DFT results

optB88-vdW predicts that AsIn2O8V [Amm2] (remark: doubtful: it includes the strain energy of another functional's geometry) has an energy of mixing from InVO4 and InAsO4 in the Cmcm structure of 2.003 meV/atom.